DFT results

InGa$_{5}$As$_{6}$ (indium gallium arsenide) (P31m), +3% uniaxial deformation along [11$\bar{2}$0], cell otherwise fixed by DFT (PBEsol) -> min. optical phonon freq. at Γ (imag. as negative) 50.91 cm-1
ScRhAg2 (I4/mmm) by DFT (PBEsol) -> cell volume per atom 16.2 A^3/atom
MgGa$_{2}$SnAs$_{4}$ (magnesium gallium tin arsenide) (I$\bar{4}$2m) by PET-MAD-S 1.6 (machine-learned potential) -> Voigt–Reuss–Hill shear modulus 29.76 GPa, E$_{Hill}$ 75.97 GPa, second-order elastic constant C$_{11}$ 80.96 GPa, second-order elastic constant C$_{12}$ 43.30 GPa, second-order elastic constant C$_{13}$ 43.67 GPa, second-order elastic constant C$_{33}$ 86.37 GPa
Cs$_{2}$MgI$_{4}$ (cesium magnesium iodide) (I4/mmm) by BLYP (remark: doubtful) -> hole effective mass (harmonic mean over directions) 2.058 m₀
LuTi2TaO8 (I-4m2) by mTASK (remark: doubtful) -> hole effective mass (harmonic mean over directions) 1.714 m₀
ordered SrMg$_{0.5}$Zn$_{0.5}$ (P4/mmm) by HISS (remark: without LO-TO splitting) -> ω$_{max}$(Γ) 159 cm-1
intermetallic HfAu$_{3}$ (I4/mmm) by HSE06 hybrid DFT -> cell volume per atom 18.1 A^3/atom
ordered Sn$_{0.5}$Ge$_{0.5}$O$_{2}$ (Cmmm), biaxial ε$_{∥}$ = -1.5%, (001) plane by PBEsol+SOC -> calculated lowest direct bandgap 1.183 eV
intermetallic Ba$_{4}$Au (Pm$\bar{3}$m) by SG4 -> min. optical phonon freq. at Γ (imag. as negative) 35.31 cm-1
yttrium sulfide fluoride (Pnma), lattice parameters set to LaSF values by r2SCAN meta-GGA -> average distance from each atom to its closest neighbor 2.483 angstrom, avg. NN distance at the Y site (3 neighbors) 2.394 angstrom
Sc$_{2}$TiN$_{3}$ (scandium titanium nitride) (Immm) by PET-OMAD-S (machine-learned potential) -> heat of formation -2.06 eV atom⁻¹
Ba2OsH6 (Fm-3m) by DFT (PBEsol) -> cell volume per atom 14.0 A^3/atom